PZO (PbZrO3) (P21/c) was studied in PBE0-1/3, where its calculated widest band gap in the vicinity of the Fermi level equals 5.266 eV and its calculated E_LUMO − E_HOMO equals 5.266 eV.
ordered W0.4Mo0.6S1.2Se0.8 (Cm) was studied in HISS, where its calculated widest band gap in the vicinity of the Fermi level equals 1.535 eV and its calculated E_LUMO − E_HOMO equals 1.535 eV.